DFT results

formula, symmetry, functional, formation energy per atom [eV atom⁻¹]
Ag2AuCu, #123, r²SCAN+D3(BJ), 0.03